Calculated properties

## Au2RbK2CsP2 (Pm, No. 6)
PBEsol results
compression modulus: 22 GPa